Calculated properties

amorphous Ge34As30Te22Se14 / r²SCAN+rVV10 (remark: a learned potential made the glass) / harmonic c_V at 500 K 0.284 J/g·K / harmonic c_V at 600 K 0.286 J/g·K
amorphous Sb38Ge27S35 / r²SCAN+rVV10 (remark: a learned potential made the glass) / harmonic c_V at 500 K 0.316 J/g·K / harmonic c_V at 600 K 0.318 J/g·K
amorphous Al₀.₅₅Ba₀.₃₅B₀.₁O₁.₃₃ / r²SCAN+rVV10 (remark: a learned potential made the glass) / harmonic c_V at 500 K 0.581 J/g·K / harmonic c_V at 600 K 0.607 J/g·K
amorphous silicon lanthanum aluminum oxynitride (La/(Si+La+Al) = 0.24, Al/(Si+La+Al) = 0.16, N/(N+O) = 0.59) / r²SCAN+rVV10 (remark: a learned potential made the glass) / harmonic c_V at 500 K 0.649 J/g·K / harmonic c_V at 600 K 0.687 J/g·K
amorphous Sn14As5Se72Te9 / r²SCAN+rVV10 (remark: a learned potential made the glass) / harmonic c_V at 100 K 0.208 J/g·K / harmonic c_V at 150 K 0.241 J/g·K / harmonic c_V at 200 K 0.257 J/g·K / harmonic c_V at 250 K 0.265 J/g·K / harmonic c_V at room temperature 0.270 J/g·K / harmonic c_V at 400 K 0.275 J/g·K
amorphous Se₀.₄₇S₀.₃₄Sb₀.₁₉ / r²SCAN+rVV10 (remark: a learned potential made the glass) / harmonic c_V at 100 K 0.236 J/g·K / harmonic c_V at 150 K 0.282 J/g·K / harmonic c_V at 200 K 0.306 J/g·K / harmonic c_V at 250 K 0.320 J/g·K / harmonic c_V at room temperature 0.328 J/g·K / harmonic c_V at 400 K 0.338 J/g·K
amorphous Zr65Ta29Hf6 oxide / r²SCAN+rVV10 (remark: a learned potential made the glass) / harmonic c_V at 500 K 0.445 J/g·K / harmonic c_V at 600 K 0.460 J/g·K
amorphous Sb23Ge14Se63 / r²SCAN+rVV10 (remark: a learned potential made the glass) / harmonic c_V at 500 K 0.279 J/g·K / harmonic c_V at 600 K 0.280 J/g·K
amorphous Ge₀.₅Te₀.₃Sb₀.₁₅Sn₀.₀₅ / r²SCAN+rVV10 (remark: a learned potential made the glass) / harmonic c_V at 100 K 0.188 J/g·K / harmonic c_V at 150 K 0.218 J/g·K / harmonic c_V at 200 K 0.232 J/g·K / harmonic c_V at 250 K 0.239 J/g·K / harmonic c_V at room temperature 0.243 J/g·K / harmonic c_V at 400 K 0.247 J/g·K
amorphous Ga74Al26 oxide / r²SCAN+rVV10 (remark: a learned potential made the glass) / harmonic c_V at 500 K 0.655 J/g·K / harmonic c_V at 600 K 0.682 J/g·K
amorphous Si₀.₅₁Y₀.₂₅La₀.₁₈Zr₀.₀₆O₁.₇₈ / r²SCAN+rVV10 (remark: a learned potential made the glass) / harmonic c_V at 500 K 0.613 J/g·K / harmonic c_V at 600 K 0.642 J/g·K
amorphous Hf₀.₃₇Ta₀.₃₁Al₀.₂₅Zr₀.₀₇O₂.₀₃ / r²SCAN+rVV10 (remark: a learned potential made the glass) / harmonic c_V at 500 K 0.394 J/g·K / harmonic c_V at 600 K 0.409 J/g·K
amorphous Ge22Sb18Se60 / r²SCAN+rVV10 (remark: a learned potential made the glass) / harmonic c_V at 100 K 0.209 J/g·K / harmonic c_V at 150 K 0.246 J/g·K / harmonic c_V at 200 K 0.264 J/g·K / harmonic c_V at 250 K 0.273 J/g·K / harmonic c_V at room temperature 0.279 J/g·K / harmonic c_V at 400 K 0.285 J/g·K
amorphous hafnium aluminum oxynitride (Al/(Hf+Al) = 0.43, N/(N+O) = 0.18) / r²SCAN+rVV10 (remark: a learned potential made the glass) / harmonic c_V at 100 K 0.127 J/g·K / harmonic c_V at 150 K 0.196 J/g·K / harmonic c_V at 200 K 0.255 J/g·K / harmonic c_V at 250 K 0.301 J/g·K / harmonic c_V at room temperature 0.336 J/g·K / harmonic c_V at 400 K 0.383 J/g·K
amorphous silicon-carbon-nitrogen-hydrogen (64 at.% Si, 20 at.% C, 8 at.% N and 8 at.% H, density 2.580 g/cm³) / r²SCAN+rVV10 (remark: a learned potential made the glass) / harmonic c_V at 100 K 0.229 J/g·K / harmonic c_V at 150 K 0.399 J/g·K / harmonic c_V at 200 K 0.544 J/g·K / harmonic c_V at 250 K 0.660 J/g·K / harmonic c_V at room temperature 0.751 J/g·K / harmonic c_V at 400 K 0.875 J/g·K
amorphous Zr₀.₆₁Y₀.₃₉ / DFT-r2SCAN (remark: a learned potential made the glass; some cells are partly ordered) / harmonic c_V at 100 K 0.215 J/g·K / harmonic c_V at 150 K 0.246 J/g·K / harmonic c_V at 200 K 0.258 J/g·K / harmonic c_V at 250 K 0.264 J/g·K / harmonic c_V at room temperature 0.268 J/g·K / harmonic c_V at 400 K 0.271 J/g·K
amorphous Se₀.₄₄Ge₀.₃₅Sb₀.₂₁ / r²SCAN+rVV10 (remark: a learned potential made the glass) / harmonic c_V at 100 K 0.210 J/g·K / harmonic c_V at 150 K 0.247 J/g·K / harmonic c_V at 200 K 0.264 J/g·K / harmonic c_V at 250 K 0.273 J/g·K / harmonic c_V at room temperature 0.278 J/g·K / harmonic c_V at 400 K 0.283 J/g·K
amorphous Sn65In35 oxide / r²SCAN+rVV10 (remark: a learned potential made the glass) / harmonic c_V at 500 K 0.431 J/g·K / harmonic c_V at 600 K 0.445 J/g·K
amorphous Al₀.₄₆Si₀.₃₈Hf₀.₁₆O₁.₇₇ / r²SCAN+rVV10 (remark: a learned potential made the glass) / harmonic c_V at 100 K 0.191 J/g·K / harmonic c_V at 150 K 0.307 J/g·K / harmonic c_V at 200 K 0.405 J/g·K / harmonic c_V at 250 K 0.486 J/g·K / harmonic c_V at room temperature 0.551 J/g·K / harmonic c_V at 400 K 0.644 J/g·K
amorphous Se₀.₅₆As₀.₂₁In₀.₁₇S₀.₀₆ / r²SCAN+rVV10 (remark: a learned potential made the glass) / harmonic c_V at 100 K 0.217 J/g·K / harmonic c_V at 150 K 0.257 J/g·K / harmonic c_V at 200 K 0.276 J/g·K / harmonic c_V at 250 K 0.286 J/g·K / harmonic c_V at room temperature 0.292 J/g·K / harmonic c_V at 400 K 0.298 J/g·K
amorphous Hf₀.₇₆Ta₀.₁₇Zr₀.₀₇O₂.₀₈ / r²SCAN+rVV10 (remark: a learned potential made the glass) / harmonic c_V at 100 K 0.118 J/g·K / harmonic c_V at 150 K 0.176 J/g·K / harmonic c_V at 200 K 0.221 J/g·K / harmonic c_V at 250 K 0.255 J/g·K / harmonic c_V at room temperature 0.280 J/g·K / harmonic c_V at 400 K 0.313 J/g·K
amorphous Fe₀.₆₈B₀.₂₃Cr₀.₀₉ / DFT-r2SCAN (remark: a learned potential made the glass) / harmonic c_V at 100 K 0.235 J/g·K / harmonic c_V at 150 K 0.337 J/g·K / harmonic c_V at 200 K 0.400 J/g·K / harmonic c_V at 250 K 0.441 J/g·K / harmonic c_V at room temperature 0.468 J/g·K / harmonic c_V at 400 K 0.499 J/g·K
amorphous Si33Al28Mg23B16 oxynitride with 47% N / r²SCAN+rVV10 (remark: a learned potential made the glass) / harmonic c_V at 100 K 0.229 J/g·K / harmonic c_V at 150 K 0.402 J/g·K / harmonic c_V at 200 K 0.555 J/g·K / harmonic c_V at 250 K 0.683 J/g·K / harmonic c_V at room temperature 0.787 J/g·K / harmonic c_V at 400 K 0.940 J/g·K
amorphous Si₀.₅₈Mg₀.₂₁P₀.₂₁O₁.₉ / r²SCAN+rVV10 (remark: a learned potential made the glass) / harmonic c_V at 100 K 0.275 J/g·K / harmonic c_V at 150 K 0.431 J/g·K / harmonic c_V at 200 K 0.561 J/g·K / harmonic c_V at 250 K 0.668 J/g·K / harmonic c_V at room temperature 0.757 J/g·K / harmonic c_V at 400 K 0.891 J/g·K
amorphous Ge10Te90 / r²SCAN+rVV10 (remark: a learned potential made the glass) / harmonic c_V at 100 K 0.171 J/g·K / harmonic c_V at 150 K 0.188 J/g·K / harmonic c_V at 200 K 0.194 J/g·K / harmonic c_V at 250 K 0.198 J/g·K / harmonic c_V at room temperature 0.200 J/g·K / harmonic c_V at 400 K 0.202 J/g·K
amorphous Zr53Ta35Y12 oxide / r²SCAN+rVV10 (remark: a learned potential made the glass) / harmonic c_V at 500 K 0.443 J/g·K / harmonic c_V at 600 K 0.458 J/g·K
amorphous C90Si10 at 3.235 g/cm³ / r²SCAN+rVV10 (remark: a learned potential made the glass) / harmonic c_V at 500 K 1.14 J/g·K / harmonic c_V at 600 K 1.30 J/g·K
amorphous Cu-Mo (50 at.% Mo, balance Cu) / DFT-r2SCAN (remark: a learned potential made the glass; the alloy has partly unmixed; some cells are partly ordered) / harmonic c_V at 100 K 0.198 J/g·K / harmonic c_V at 150 K 0.250 J/g·K / harmonic c_V at 200 K 0.275 J/g·K / harmonic c_V at 250 K 0.287 J/g·K / harmonic c_V at room temperature 0.295 J/g·K / harmonic c_V at 400 K 0.302 J/g·K
amorphous Y₀.₄₇Al₀.₃₁Hf₀.₂₂O₁.₆₁ / r²SCAN+rVV10 (remark: a learned potential made the glass) / harmonic c_V at 100 K 0.165 J/g·K / harmonic c_V at 150 K 0.256 J/g·K / harmonic c_V at 200 K 0.328 J/g·K / harmonic c_V at 250 K 0.381 J/g·K / harmonic c_V at room temperature 0.421 J/g·K / harmonic c_V at 400 K 0.472 J/g·K
amorphous aluminum magnesium oxynitride (Mg/(Al+Mg) = 0.25, N/(N+O) = 0.1) / r²SCAN+rVV10 (remark: a learned potential made the glass) / harmonic c_V at 100 K 0.236 J/g·K / harmonic c_V at 150 K 0.417 J/g·K / harmonic c_V at 200 K 0.576 J/g·K / harmonic c_V at 250 K 0.706 J/g·K / harmonic c_V at room temperature 0.808 J/g·K / harmonic c_V at 400 K 0.947 J/g·K
amorphous Mo₀.₇₂Ti₀.₁₆Nb₀.₁₂ / DFT-r2SCAN (remark: a learned potential made the glass; some cells are partly ordered) / harmonic c_V at 500 K 0.278 J/g·K / harmonic c_V at 600 K 0.280 J/g·K
amorphous silicon-nitrogen-hydrogen (59 at.% Si, 36 at.% N and 5 at.% H, density 2.569 g/cm³) / r²SCAN+rVV10 (remark: a learned potential made the glass) / harmonic c_V at 500 K 0.938 J/g·K / harmonic c_V at 600 K 0.990 J/g·K